Calculated properties

BaTa₆O₁₆ in No. 38
functional: HSE06
calculated band gap: 3.7 eV

Mg₈V₅O₁₆ in No. 1
functional: HSE06
calculated band gap: 1.4 eV